First-principles data

[r2SCAN+rVV10 with HSE06 band edges] trigonal Mg3Nb6O11(0001)/cubic RbMnF3(111) stack: valence offset (film less substrate) = 3.69 eV, conduction offset (film less substrate) = -0.62 eV